Computed values

crystal; symmetry; functional; DOS within ~0.2 eV of E_F [states/eV per atom]
Zn4LaCd; P4/mmm; LDA (VWN); 0.452